According to DFT-r2SCAN, an added nitrogen atom in amorphous Ta50N32O18 (mean over cells, at the highest saddle of the easiest endless path) (remark: a learned potential made the glass) has a distance from N to the nearest host atom of 1.98 Å and a coordination number of N of 3.7.